Calculated properties

r²SCAN run on zinc-blende InP (space group F-43m), Mg on In's site next to Sn on In's site finished: lowest obtained energy ΔE_min at 5.91 Å defect spacing and charge 0, measured from the closest-pair configuration = 0.09 eV
r²SCAN with HSE06 band edges run on Ga4SiO8 (space group C2/m, #12), Al_Si center (remark: further charges may be stable) finished: luminescence band width at 300 K for capture of an electron by the defect with charge 0 = 0.75 eV
r²SCAN run on Cu2FeSiS4 (space group Pmn21), (110) surface, ending in FeS over CuS finished: surface relaxation Δz of the outer S atoms (relative to the slab center, outward positive) = 0.11 Å, surface relaxation Δz of the outer Fe atoms (relative to the slab center, outward positive) = -0.65 Å
DD-RSH-CAM run on rhombohedral Al4C3 (space group R-3m), N on C's site, site 6c at 0 0 0.22 (remark: further charges may be stable) finished: trap level E_t − E_v (+/0) = 2.30 eV, trap depth E_c − E_t (+/0) = 0.02 eV
CCSD(T) embedded in RPA+ run on rutile TiO2, N_i diffusion, 3+ charge state (remark: this method missed its lab check) finished: energy barrier for migration in three dimensions = 1.00 eV
r²SCAN run on Au2PtRhBa8(001) slab (space group P2/m, #10), terminated by 2 Ba, with 2 Ba and RhPt beneath finished: work function φ = 2.30 eV
r²SCAN with HSE06 band edges run on Bi2ErO4Cl (space group P4/mmm, #123), Bi_Er center (remark: further charges may be stable) finished: luminescence band width at 300 K for capture of an electron by the defect with charge +1 = 0.53 eV
r²SCAN run on VTa5C6 (space group C2/m, #12) finished: formation energy per atom = -0.66 eV per atom
HSE06 run on rutile SnO2 (space group P42/mnm), Sb on Sn's site finished: net spin moment at charge +1 = 0 Bohr magnetons
r²SCAN run on Ta3GaC2 (space group P63/mmc), (10-11) surface, ending in Ga (out of GaC) over Ta, Ta, C (out of GaC), Ta, C, GaC and Ta finished: work function φ = 3.91 eV
r²SCAN run on Sn3Co2Te3(11-20) slab (space group R-3, #148), Te-terminated, with Sn3Te2 beneath, from the bulk band edges finished: electron affinity (EA) = 4.02 eV
r²SCAN+rVV10 with HSE06 band edges run on C22H8F8 (space group P-1, #2), Vac_C center, site 2i at 0.37 0.57 0.68, in the growth that favours it most finished: formation energy with the Fermi level at midgap = 0.88 eV